V_O with 2 added H near the a-HfO2/a-InGa3Zn2O8 interface, 1.0 Å deep in a-HfO2, measured from interface 1 by TASK (remark: one site in one model; one charge is only metastable; the passivant doesn't stay bonded at the defect; the same calculation in HSE06 missed its lab check) -> thermodynamic transition level ε(+3/+2) relative to the valence band maximum of amorphous InGa3Zn2O8 -0.38 eV
one excess Na atom in hydrogenated a-SiCN at 21 at.% H, q = +1, EF = Eg/2 above the VBM, average of the lowest-energy sites of all cells by r2SCAN meta-GGA (remark: not checked against measurements; the glass is a bond-switching model; the guest binds to a flaw of the glass in some cells; the glass settled further in some cells) -> solution energy with bulk sodium as the reference state -0.73 eV, solution energy relative to a free Na atom -1.81 eV
a-InGaZnO4 (cooling rate 3 K/ps), O atom (bonded to 1 Ga and 3 Zn; 2.69 Å from the defect) at an O vacancy holding two H (charge 0; as two H on metals; the missing O was bonded to 2 In and 1 Zn; nearest metals In at 2.0 Å, In at 2.1 Å, Zn at 2.2 Å, Ga at 2.9 Å and Zn at 3.3 Å) by r2SCAN meta-GGA (remark: such values missed their lab check; a learned potential made the glass) -> ¹⁷O quadrupole coupling C_Q (eQV_zz/h) 2.65 MHz, quadrupolar asymmetry parameter ηQ 0.63
gaseous Ru(PH3), name: (phosphine)ruthenium by ωB97M-V//ωB97X-D3(BJ) (remark: not checked against measurements; a species has a lower, rearranged form; spin-contaminated) -> EA_vert 0.32 eV
w-GaN with Ca at 12.5% of the metal sites and charge-balancing vacancies at 4.17% of the N sites, no applied stress, one SQS realization with cell contents Ga42Ca6N46 by r2SCAN+rVV10 (remark: not checked against measurements; the gap is narrow, which makes responses unsure) -> kt² 4.5 %
beta-Si3N4, complex formed by carbon substituting for nitrogen and carbon substituting for silicon (C_N–C_Si), charge +2, spin 1/2, on the N site with 3 Si at a mean 1.73 Å, about Cs symmetry, nucleus: Si with 4 N at 1.71 to 1.74 Å, 2.78 Å from the atom with the most spin, mean of 2 alike by r2SCAN on HSE06 geometries (remark: the isotropic part lacks core polarization) -> ²⁹Si Fermi contact term -72.9 MHz, silicon-29 dipolar hyperfine coupling constant (A∥ − A_iso)/2 -4.97 MHz
amorphous SiBCN with 8% H (modelled as Si28B24N54C8H10), one CH4 molecule, at one cell's bottleneck, in a ring of 7 Si, 2 B and 9 N atoms, centred 1.58 Å from the nearest atom of the undisturbed glass, closest contact H to H 1.57 Å by transition-state theory on r2SCAN+rVV10 (remark: not checked against measurements; the glass is a bond-switching model; for the intact gas, which may also react with the glass; uncertain by an order of magnitude or more; a real film may be far more permeable) -> base-10 logarithm of the gas permeability of that cell in mol/(m·s·Pa) at 200 °C in the dilute limit -24.2, base-10 logarithm of the gas permeability of that cell in mol/(m·s·Pa) at 400 °C in the dilute limit -21.5
hydroxylated (1-102) surface of α-Al2O3 with OH coverages of 4.1 nm⁻² (terminal) and 4.1 nm⁻² (bridging), surface O atom (bonded to Al, and to Si of the adsorbate; accepting an H bond from O; level with the adsorbate-free surface's top heavy atom) beside the adsorbed product of the step O-H* + SiMe3(NMe2) → O-SiMe3* + HNMe2, surface coverage 0.82 nm⁻² by HSE06 ΔSCF on r2SCAN+rVV10 geometries (remark: its lab check passed, but had no case like this; the product may have lower forms) -> O 1s core-level binding energy (CLBE, from the surface's pre-adsorption vacuum level, aligned to one measured peak) 535.21 eV, binding energy offset of the oxygen 1s photoemission peak from the substrate's own peak -0.55 eV
NMe3 adsorbed on amorphous SiO2 with 4.1 F per nm², molecular adsorption, coverage 0.69 nm⁻² by HSE06-D3//r2SCAN+rVV10 (remark: not checked against measurements; one small patch, and a learned potential made the glass; the surface is metastable, as it has a lower form) -> adsorption energy (negative if bound) -0.54 eV
amorphous Ga2O3, Ga atom (bonded to 5 O; 2.52 Å from the defect) at an O vacancy holding two H (charge +2; as one H on metal and a hydroxyl; the missing O was bonded to 3 Ga; nearest metals Ga at 1.8 Å, Ga at 1.9 Å, Ga at 2.2 Å, Ga at 2.8 Å and Ga at 2.9 Å) by r2SCAN meta-GGA (remark: not checked against measurements; a learned potential made the glass; without the cell's charged background, about 0.2 eV higher per unit of positive charge; with the core hole its sign may differ) -> ΔEB(Ga 1s, initial state) with respect to the pristine-film Ga average -0.12 eV, Ga 1s binding energy shift without final-state effects, relative to the same atom in the absence of the defect -0.01 eV
short-circuited metal-insulator-metal stack (metal: Al(111), insulator: wurtzite Al0.67Sc0.33N(0001)), 8 cation planes thick, ordered alloy with zigzag chains of the rarer cation, fcc Al strained to fit the film, abrupt single-domain model, with 1/3 N removed and 1/3 O added for each outermost cation at its top interface by PBEsol on r2SCAN+rVV10 geometries (remark: not checked against measurements; an electrode reconstructed; a band edge may be pinned at the Fermi level) -> difference in electron barrier height averaged over both contacts (upward minus downward polarisation) -0.27 eV
surface-hydroxylated m-ZrO2(-111) (4.5 OH_br/nm²), O atom (bonded to H and C, and to Zr of the surface; donating an H bond to O) of intact adsorbed EtOH, surface coverage 0.75 nm⁻² by HSE06 ΔSCF on r2SCAN+rVV10 geometries (remark: its lab check passed, but had no case like this; a bond of the surface opens) -> O 1s core-level binding energy (CLBE, from the surface's pre-adsorption vacuum level, aligned to one measured peak) 537.20 eV, binding energy offset of the oxygen 1s photoemission peak from the substrate's own peak 2.57 eV